Computed values

| Compound | Symmetry | Method | Density of states within about 0.4 eV of the Fermi level [states/eV per atom] |
|---|---|---|---|
| CaIrCoSi2 | I-4m2 | DFT-r2SCAN | 0.349 |